C15 HfZn2 (space group Fd-3m), Zr substituting for Hf, 1 in 8 | vdW-DF-cx (remark: doubtful) | electronic density of states near the Fermi level (within about 0.4 eV): 0.893 states/eV per atom
C15 Mo2Zr, Mn substitutional on Mo, substituted fraction x = 1/16 | DFT-PBE | electronic density of states near the Fermi level (within about 0.4 eV): 0.665 states/eV per atom
ZrN (space group #63), with +2.25% equibiaxial strain applied parallel to (10-10) | DFT-PBE | electronic density of states near the Fermi level (within about 0.4 eV): 0.305 states/eV per atom
Ti3VSi8 (space group C222), Hf substituting for Ti (site 2 of 2), 1 in 6 | optB88-vdW | electronic density of states near the Fermi level (within about 0.4 eV): 0.308 states/eV per atom